{"compound": "Pd3Be", "space_group": "Cmcm", "method": "PBEsol + Boltzmann transport", "remark": "the same calculation in r2SCAN missed its lab check", "electrical resistivity due to phonon scattering at 373 K, current along a [μΩ-cm]": 5.32, "ρb(373 K), phonon-limited [μΩ-cm]": 9.56, "c-axis phonon-limited resistivity at 373 K [μΩ-cm]": 12.8, "average electrical resistivity over crystal directions at 373 K, phonon scattering only [μΩ-cm]": 8.09}